Computed values

| formula | space group | system | method | lattice parameter along the a axis [Å] | cell length c [Å] | mean dopant–neighbour distance over the 14 closest atoms [Å] | relative change in mean atomic volume [%] |
|---|---|---|---|---|---|---|---|
| tantalum disilicide | P3212 | antimony-for-silicon substitution (SbSi), 1 in 18 | r2SCAN meta-GGA | 4.820 | 6.608 | 2.923 | 2.412 |